First-principles data

Q: What does PBE+D3(BJ) give for W₃HfS₈ (space group P-6m2) (biaxial ε∥ = -2%, (0001) plane)?
A: The lattice strain perpendicular to the (0001) planes is 0.572 %.

Q: What does DFT-PBEsol give for LiNbO3-type lithium metatantalate (biaxial ε∥ = +2.4%, (0001) plane)?
A: The lattice strain perpendicular to the (0001) planes is -1.358 %.

Q: What does DFT-PBE give for Sc₂H₃P₃O₉ (space group P6₃/m) (biaxial ε∥ = +1.5%, (0001) plane)?
A: The lattice strain perpendicular to the (0001) planes is -0.302 %.

Q: What does PBE+D3(BJ) give for 1T-HfS2 (space group P-3m1) (-1.2% biaxial strain in the (0001) plane)?
A: The lattice strain perpendicular to the (0001) planes is 0.429 %.

Q: What does DFT (r2SCAN) give for Hf₅Ga₃ (space group P6₃/mcm) (biaxial ε∥ = +2.4%, (0001) plane)?
A: The lattice strain perpendicular to the (0001) planes is -1.432 %.

Task: estimate the DFT-PBE result for ScIn₂GaO₆ (space group R3) (biaxial ε∥ = +2%, (0001) plane).
Answer: lattice strain perpendicular to the (0001) planes -1.769 %

Q: What does DFT (r2SCAN) give for ordered Mg₀.₂₅Cd₀.₂₅Zn₀.₅S (space group P3m1) (biaxial ε∥ = +2%, (0001) plane)?
A: The lattice strain perpendicular to the (0001) planes is -1.450 %.

Q: What does rev-vdW-DF2 give for ReAg₂Cl₆ (space group R-3) (biaxial ε∥ = -1.6%, (0001) plane)?
A: The lattice strain perpendicular to the (0001) planes is 1.587 %.

Q: What does DFT-PBEsol give for La₂ScAlO₆ (space group R-3) (biaxial ε∥ = -1%, (0001) plane)?
A: The lattice strain perpendicular to the (0001) planes is 0.721 %.

Task: estimate the DFT (r2SCAN) result for TiTaNb₂Co₈ (space group R3m) (biaxial ε∥ = -3%, (0001) plane).
Answer: lattice strain perpendicular to the (0001) planes 2.296 %

Q: What does DFT-PBEsol give for alpha-bismuth iron oxide (biaxial ε∥ = +1.5%, (0001) plane)?
A: The lattice strain perpendicular to the (0001) planes is -1.232 %.

Task: estimate the DFT-PBE result for NaNdS2 (space group R-3m) (-0.5% biaxial strain in the (0001) plane).
Answer: lattice strain perpendicular to the (0001) planes 0.399 %

Task: estimate the DFT (r2SCAN) result for ordered Pd₂Ge₀.₅Si₀.₅ (space group P-6) (biaxial ε∥ = -1.5%, (0001) plane).
Answer: lattice strain perpendicular to the (0001) planes 2.447 %

Q: What does DFT-PBE give for Ti₂NbTa₂C₅ (space group R3m) (biaxial ε∥ = -1.5%, (0001) plane)?
A: The lattice strain perpendicular to the (0001) planes is 0.963 %.

Task: estimate the DFT-PBE result for VCr₂AlO₆ (space group R3) (biaxial ε∥ = -1%, (0001) plane) (remark: not the ground state).
Answer: lattice strain perpendicular to the (0001) planes 0.898 %

Task: estimate the DFT-PBEsol result for CuGaO2 (space group R3m) (-3% biaxial strain in the (0001) plane).
Answer: lattice strain perpendicular to the (0001) planes 4.019 %

Task: estimate the DFT-PBEsol result for YSc₃Al₃N₇ (space group R3m) (biaxial ε∥ = +1.2%, (0001) plane).
Answer: lattice strain perpendicular to the (0001) planes -0.474 %

Q: What does DFT (r2SCAN) give for Al₂O₃ (aluminium oxide) (space group R3m) (biaxial ε∥ = -0.75%, (0001) plane)?
A: The lattice strain perpendicular to the (0001) planes is 0.357 %.

Task: estimate the DFT-PBE result for Fe₃SnGe (space group R3m) (biaxial ε∥ = -0.75%, (0001) plane).
Answer: lattice strain perpendicular to the (0001) planes 0.446 %

Task: estimate the DFT-PBE result for SnSiGe2 (space group R3m) (+3% biaxial strain in the (0001) plane).
Answer: lattice strain perpendicular to the (0001) planes -1.136 %

Task: estimate the DFT-PBEsol result for ordered Sn₀.₂Si₀.₈ (space group R3m) (biaxial ε∥ = +2.4%, (0001) plane).
Answer: lattice strain perpendicular to the (0001) planes -1.053 %

Task: estimate the DFT (r2SCAN) result for beta-tritin tetranitride (biaxial ε∥ = -2%, (0001) plane).
Answer: lattice strain perpendicular to the (0001) planes 1.212 %

Q: What does PBE+D3(BJ) give for MoReS2Se2 (space group P-6m2) (+0.8% biaxial strain in the (0001) plane)?
A: The lattice strain perpendicular to the (0001) planes is -0.704 %.

Q: What does DFT-PBE give for MnRuO₃ (space group R3c) (biaxial ε∥ = +1%, (0001) plane)?
A: The lattice strain perpendicular to the (0001) planes is -1.265 %.